F at the Σ3 (112) coherent twin (symmetric tilt about [1-10]) in bcc W, substitutional at W site, 8.13 solute atoms/nm² by r2SCAN + Landauer transport (remark: this method missed its lab check on pure metals' clean boundaries; the solute changed the boundary's structure; may not be converged) → increase in resistance-area product over the clean boundary 1.35 fΩ m², RA product 2.35 fΩ m², electron reflection coefficient R (mean) 66.3 %, Landauer G/A 0.2826 ×10¹⁵ S/m²
Cu impurity in the coherent twin boundary (Σ3 [1-10](111) symmetric tilt) of FCC Al, substitutional at Al site, 2.89 solute atoms/nm² by LAK + Landauer transport (remark: the same calculation in r2SCAN missed its lab check on pure metals' clean boundaries; the solute hardly binds there; the solute's site lies off the boundary plane; the functionals differ widely on the added resistance; may not be converged) → increase in resistance-area product over the clean boundary -0.008 fΩ m², RA product 0.127 fΩ m², electron reflection coefficient R (mean) 14.8 %, Landauer G/A 1.169 ×10¹⁵ S/m²
Ti at the Σ3 (112)[1-10] symmetric tilt grain boundary in fcc Ir, substituting for Ir, 5.52 solute atoms per nm² by PBEsol + SOC + Landauer transport (remark: the same calculation in r2SCAN missed its lab check on pure metals' clean boundaries; the solute hardly binds there; the solute's site lies off the boundary plane; may not be converged) → increase in resistance-area product over the clean boundary 0.382 fΩ m², RA product 0.984 fΩ m², electron reflection coefficient R (mean) 65.2 %, Landauer G/A 0.6625 ×10¹⁵ S/m²
grain-boundary Ru in fcc Cu (Σ13 symmetric tilt, plane (510), axis [001]), substitutional at Cu site, 1.02 solute atoms/nm² by r2SCAN + Landauer transport (remark: this method missed its lab check on pure metals' clean boundaries; what a magnetic solute adds depends strongly on the functional; the functionals differ on the solute's moment; may not be converged) → increase in resistance-area product over the clean boundary 0.097 fΩ m², RA product 0.209 fΩ m², electron reflection coefficient R (mean) 19.1 %, Landauer G/A 0.9135 ×10¹⁵ S/m²
Al substituting for Ti at the (131) twin boundary in C54 TiSi2, 1.37 solute atoms per nm², with a the shortest axis and c the longest by PBEsol + Landauer transport (remark: the same calculation in r2SCAN missed its lab check on pure metals' clean boundaries; may not be converged) → increase in resistance-area product over the clean boundary -0.15 fΩ m², RA product 1.77 fΩ m², electron reflection coefficient R (mean) 52.4 %, Landauer G/A 0.2967 ×10¹⁵ S/m²
Ag-decorated Σ3(112)/[1-10] STGB in fcc-Rh, substitutional at Rh site, 2.83 solute atoms/nm² by LAK + Landauer transport (remark: the same calculation in r2SCAN missed its lab check on pure metals' clean boundaries; may not be converged) → increase in resistance-area product over the clean boundary 0.082 fΩ m², RA product 0.429 fΩ m², electron reflection coefficient R (mean) 50.0 %, Landauer G/A 1.165 ×10¹⁵ S/m²
Cl substituting for Al at the Σ5 (310)[001] symmetric tilt grain boundary in θ-CuAl2, solute coverage of 1.1 nm⁻² by LAK + Landauer transport (remark: the same calculation in r2SCAN missed its lab check on pure metals' clean boundaries; may include another fault beside the boundary; may not be converged) → increase in resistance-area product over the clean boundary 0.203 fΩ m², RA product 0.727 fΩ m², electron reflection coefficient R (mean) 39.8 %, Landauer G/A 0.5477 ×10¹⁵ S/m²
Co at a (11-23)[1-100] STGB in hcp Ru, substitutional at Ru site, 1.21 solute atoms/nm² by LDA + Landauer transport (remark: the same calculation in r2SCAN missed its lab check on pure metals' clean boundaries; what a magnetic solute adds depends strongly on the functional; the functionals differ on the solute's moment; may not be converged; its magnetic state is unsure) → increase in resistance-area product over the clean boundary -0.017 fΩ m², RA product 0.628 fΩ m², electron reflection coefficient R (mean) 52.2 %, Landauer G/A 0.8312 ×10¹⁵ S/m²
nickel at a Σ13 (510)[001] symmetrical tilt grain boundary in body-centered cubic molybdenum, interstitial dopant, areal concentration 3.95×10¹⁸ m⁻² by LAK + Landauer transport (remark: the same calculation in r2SCAN missed its lab check on pure metals' clean boundaries; may not be converged) → increase in resistance-area product over the clean boundary 0.022 fΩ m², RA product 0.647 fΩ m², electron reflection coefficient R (mean) 43.6 %, Landauer G/A 0.6738 ×10¹⁵ S/m²